Within r2SCAN meta-GGA, NiPtSe2 (nickel platinum selenide) (space group No. 84) is found to have a density ρ of 9.27 g/cc, a decomposition energy ΔE_d (compound minus competing phases) of 60 meV atom⁻¹, an E_coh per atom of 4.16 eV/atom and a DOS at E_F of 0.03 per eV per atom.
RbLiP2S6 (space group No. 5) was studied in r2SCAN meta-GGA, where its density ρ equals 2.11 g/cc, its decomposition energy ΔE_d (compound minus competing phases) equals 57 meV atom⁻¹ and its E_coh per atom equals 3.38 eV/atom.
Mg2PtSi (space group P63/mmc) was studied in GGA-PBE, where its density ρ equals 6.34 g/cc, its decomposition energy ΔE_d (compound minus competing phases) equals 169 meV atom⁻¹, its E_coh per atom equals 3.72 eV/atom and its DOS at E_F equals 0.35 per eV per atom.
Within r2SCAN meta-GGA, Ag2GaBS4 (space group I-4) is found to have a density ρ of 4.69 g/cc, a decomposition energy ΔE_d (compound minus competing phases) of 20 meV atom⁻¹ and an E_coh per atom of 3.81 eV/atom.
BaPtO3 (barium platinum oxide) (space group No. 194) was studied in r2SCAN meta-GGA, where its density ρ equals 8.24 g/cc, its decomposition energy ΔE_d (compound minus competing phases) equals 43 meV atom⁻¹ and its E_coh per atom equals 4.92 eV/atom.
TlAlSi2Te6 (space group No. 1) was studied in r2SCAN+rVV10, where its density ρ equals 5.27 g/cc, its decomposition energy ΔE_d (compound minus competing phases) equals 10 meV atom⁻¹ and its E_coh per atom equals 3.33 eV/atom.
Within r2SCAN+U, Ba6Cr5SiO16 (space group No. 155) is found to have a density ρ of 5.59 g/cc and a decomposition energy ΔE_d (compound minus competing phases) of 29 meV atom⁻¹.
Cs2SrF4 (cesium strontium fluoride) (space group No. 55) was studied in r2SCAN meta-GGA, where its density ρ equals 4.26 g/cc, its decomposition energy ΔE_d (compound minus competing phases) equals 37 meV atom⁻¹ and its E_coh per atom equals 4.37 eV/atom.